We ran r2SCAN+rVV10 on the reaction Si-CH3 + HCl → Si-Cl + CH4 of one molecule with one Si-CH3 bond in organosilicate glass (SiCOH) with two methyl groups to three Si (modelled as Si27C18O45H54) (at one 1.85 Å bond picked as typical, with the attacked Si bonded to 3 O and 1 C, and the leaving C to 3 H and 1 Si at angles of 108°, 112° and 113° to the bond, before the molecule comes) (remark: the glass is a bond-switching model) and found that its Bader charge of the attacked Si is 3.15 e and its Bader charge of the leaving C is -0.79 e. When the reaction Si-H + CH3OH → Si-OCH3 + H2 of one molecule with one Si-H bond in hydrogenated amorphous SiCN with 39 atomic percent hydrogen (simulated as Si36N22C28H54) (at one 1.49 Å bond picked as typical, with the attacked Si bonded to 1 H, 2 N and 1 C, and the leaving H to 1 Si, with the molecule beside it, before it reacts) is calculated with r2SCAN+rVV10 (remark: the glass is a bond-switching model), the Bader charge of the attacked Si is 2.91 e, the Bader charge of the leaving H is -0.68 e, the Bader charge of the molecule's O is -1.19 e and the Bader charge of the transferred H is 0.62 e.